Computed values

LiBiSe2 (Fd-3m) / r2SCAN / elastic shear modulus 24 GPa / Young's modulus E 59 GPa
Li4ReO5 (I4/m, No. 87) / r2SCAN / density ρ 5.65 g/cm³ / energy above the lowest-energy combination of other phases 33 meV/atom / cohesive energy 4.88 eV/atom / density of states at the Fermi level 0.10 per eV per atom